4H-SiC in P63mc, #186, point defect Ag(Si), at the h site of Si, total magnetic moment 2 μ_B for q = -1 and 1 μ_B for q = -2 / HSE06 (remark: the spin is unsure) / ΔQ (-1/-2): 0.75 amu^½ Å / largest atomic displacement between the -1 and -2 charge states: 0.04 Å
wurtzite GaN in P63mc, #186, (Sc(Ga)–V(N)) defect complex, μ_tot(q = +3) = 0 μB, μ_tot(q = +2) = 1 μB, q = +2 in a metastable atomic configuration / HSE06 (remark: the pair isn't bound at some charges) / ΔQ (+3/+2): 6.23 amu^½ Å / largest atomic displacement between the +3 and +2 charge states: 0.76 Å
baddeleyite-type HfO2, point defect P(Hf), net spin moment: 1 μB for charge 0, 0 μB for charge -1 / DD-r²SCAN (remark: one charge is never the lowest (negative U)) / ΔQ (0/-1): 2.20 amu^½ Å / largest atomic displacement between the 0 and -1 charge states: 0.14 Å
β-Si3N4, (P(Si)–H(i)) defect complex, μ_tot(q = +2) = 0 μB, μ_tot(q = +1) = 1 μB, q = +1 in a metastable atomic configuration / HISS (remark: one charge is never the lowest (negative U); the pair isn't bound at some charges) / ΔQ (+2/+1): 2.15 amu^½ Å / largest atomic displacement between the +2 and +1 charge states: 0.24 Å
low quartz (SiO2), (P(Si)–V(O)) defect complex, μ_tot(q = +3) = 0 μB, μ_tot(q = +2) = 1 μB, q = +3 in a metastable atomic configuration / r2SCAN (remark: the pair isn't bound at some charges; an unsure charge correction; one charge would lose its carrier to a band) / ΔQ (+3/+2): 4.11 amu^½ Å / largest atomic displacement between the +3 and +2 charge states: 0.57 Å
monoclinic ZrO2 in P21/c, #14, point defect S(O), O site surrounded by 3 Zr atoms averaging 2.09 Å away, m_tot(q = +2) = 0 μB, m_tot(q = +1) = 1 μB / HISS (remark: it has rearranged away from the named sites; one charge is never the lowest (negative U)) / ΔQ (+2/+1): 3.71 amu^½ Å / largest atomic displacement between the +2 and +1 charge states: 0.40 Å
c-Si, (Pd(Si)–H(i)) defect complex, net spin moment: 0 μB for charge +1, 1 μB for charge 0 / r2SCAN / ΔQ (+1/0): 1.94 amu^½ Å / largest atomic displacement between the +1 and 0 charge states: 0.40 Å
beta-Ga2O3 in C2/m, #12, point defect As(O), O site surrounded by 4 Ga atoms averaging 2.01 Å away, m_tot(q = +3) = 0 μB, m_tot(q = +2) = 1 μB, q = +2 not in its ground-state configuration / DD-r²SCAN (remark: it has rearranged away from the named sites; one charge is never the lowest (negative U)) / ΔQ (+3/+2): 3.82 amu^½ Å / largest atomic displacement between the +3 and +2 charge states: 0.34 Å
diamond-cubic Ge, (V(Ge)–F(i)) defect complex, net spin moment: 2 μB for charge -1, 1 μB for charge -2 / r2SCAN (remark: the spin is unsure) / ΔQ (-1/-2): 4.04 amu^½ Å / largest atomic displacement between the -1 and -2 charge states: 0.49 Å
corundum (Al2O3), point defect Ru(i), net spin moment: 2 μB for charge +4, 1 μB for charge +3 / HSE06 (remark: the same atoms are lower as another defect; it has rearranged away from the named sites; an unsure charge correction) / ΔQ (+4/+3): 1.14 amu^½ Å / largest atomic displacement between the +4 and +3 charge states: 0.10 Å
H interstitial at the SiO2/Si0.75Ge0.25(110) interface (Si0.75Ge0.25 strained to Si), 0.6 Å into the Si0.75Ge0.25 from interface 2, bonded to 1 O at charge +1, bonded to 1 Si at charge -1 / HSE06 (remark: one site in one model; its depth differs with its charge; this method missed its lab check; includes rebonding) / ΔQ (+1/-1): 6.2 amu^½ Å
zinc-blende Si0.5Ge0.5 in F-43m, #216, point defect Ta(Si), atomically ordered alloy, net magnetization 0 μB/cell (q = +1), 1 μB/cell (q = 0), metastable structure at q = +1 / HISS / ΔQ (+1/0): 0.80 amu^½ Å / largest atomic displacement between the +1 and 0 charge states: 0.02 Å